Co4Pt (I4/m) / HSE06 hybrid DFT / computed band gap 0.00 eV
3R-NbS2, (0001)-plane biaxial strain: +1%, cell clamped out of plane / r2SCAN+D3(BJ) / mean distance to the nearest neighbour 2.481 Å / shortest distance from Nb to its first shell of neighbours 2.479 Å / longest distance from Nb to its first shell of neighbours 2.483 Å